Computed values

At the r2SCAN ΔSCF on r2SCAN+rVV10 geometries level, a Cl atom (bonded to Si, and to Si of the surface) of intact adsorbed SiMeCl3 on clean NiSi(010) (Pnma setting, b the shortest axis) (adsorbate coverage of 0.89 per nm²) (remark: not checked against measurements; the thin slab distorts; the surface is metastable, as it has a lower form; at best metastable, as a reacted form is lower) shows a core-level Cl 2p3/2 binding-energy shift (relative to Cl bonded to Si in gaseous SiMeCl3, after adding the adsorbate-free surface's work function) of -1.81 eV, an initial-state part of the Cl 2p3/2 shift (relative to Cl bonded to Si in gaseous SiMeCl3, after adding the adsorbate-free surface's work function) of 1.10 eV and a final-state (screening) part of the Cl 2p3/2 shift (relative to Cl bonded to Si in gaseous SiMeCl3, after adding the adsorbate-free surface's work function) of -2.91 eV. At the r2SCAN ΔSCF on HSE06 geometries level, an In atom (bonded to 5 O at 2.07 to 2.23 Å; 4.9 Å into the amorphous InGaZnO4 from the interface) in a stack of amorphous InGaZnO4 with an amorphous SiO2 overlayer (model #2) (remark: atoms' shifts narrowly missed their lab check; one small model of the interface) shows a ΔBE(In 3d) vs. the amorphous InGaZnO4 interior mean of -0.18 eV. According to DD-r2SCAN, the antimony-chlorine pair (Sb_Si–Cl_i) in elemental silicon (spin magnetic moments of 1 and 0 μB in charge states +1 and 0, respectively, metastable in charge state 0) (remark: one charge is never the lowest (negative U); the pair isn't bound at some charges; one vibration describes it poorly; such values missed their lab check) has a mean number of phonons emitted (Huang–Rhys factor) on relaxing in charge state +1 from the charge 0 geometry of 20, an effective phonon energy ħΩ in charge state +1, along the +1/0 configuration coordinate of 14 meV, a mean number of phonons emitted (Huang–Rhys factor) on relaxing in charge state 0 from the charge +1 geometry of 17, an effective phonon energy ħΩ in charge state 0, along the +1/0 configuration coordinate of 14 meV, a luminescence band width at 0 K for capture of an electron by the defect with charge +1 of 0.03 eV and a FWHM at 0 K of the luminescence from hole capture by a centre of charge 0 of 0.07 eV. At the optB88-vdW//PBE0-D3(BJ) level, the gas-phase reaction Mo(PF3)6 → Mo(PF3)5 + PF3 (remark: the same calculation in ωB97M-V missed its lab check) shows a ΔH_rxn at 298 K of 162.5 kJ mol⁻¹. At the scalar-relativistic ωB97M-V level, the manganese–molybdenum neutral-atom pair in isolation (lowest electronic state found, relative to the separated-atom limit) (remark: not checked against measurements) shows an energy relative to the separated atoms at R = 1.2 Å of 32.17 eV, an energy relative to the separated atoms at R = 1.3 Å of 17.96 eV, an energy relative to the separated atoms at R = 1.4 Å of 9.796 eV, an energy relative to the separated atoms at R = 1.5 Å of 5.470 eV, an energy relative to the separated atoms at R = 1.6 Å of 3.275 eV and an energy relative to the separated atoms at R = 1.8 Å of 1.590 eV. According to rev-vdW-DF2, cleavage of hydrogen from surface-bound SiH2N(CH3)2, with SiHN(CH3)2 and H both staying adsorbed, on TaSi2(10-12) terminated by silicon (remark: not checked against measurements) has a ΔE_r (each adsorbed species calculated separately) of -0.06 eV. At the r2SCAN+rVV10 level, the ligand transfer Cl* + Zn(C2H5)2 → C2H5* + ZnCl(C2H5), which hands C2H5 to a top Ni atom (originally bonded to 5 Cl) on NiCl2(10-14) (1.44 nm² cell) (remark: its electronic state is in doubt; the saddle may be that of another motion) shows a C-Ni separation at the saddle point (bond formed in the reaction) of 1.95 angstrom, a Zn-Cl separation at the saddle point (bond formed in the reaction) of 2.11 angstrom, a Zn-C separation at the saddle point (bond broken in the reaction) of 5.17 angstrom, a r‡(Cl-Ni), shorter of two cleaved bonds of 3.63 angstrom, a r‡(Cl-Ni), longer of two cleaved bonds of 4.48 angstrom and a lower bound for the TS imaginary mode (magnitude) of 26 1/cm. At the LAK on r2SCAN geometries level, an O atom (bonded to 3 Ga; 3.75 Å from the defect) at an O vacancy holding two H (charge 0; as two H on metals; the missing O was bonded to 3 Ga; nearest metals Ga at 1.6 Å, Ga at 1.8 Å, Ga at 2.7 Å, Ga at 2.8 Å and Ga at 3.4 Å) in a-Ga2O3 (remark: such values missed their lab check; a learned potential made the glass) shows a ¹⁷O quadrupolar coupling constant C_Q of 5.70 MHz.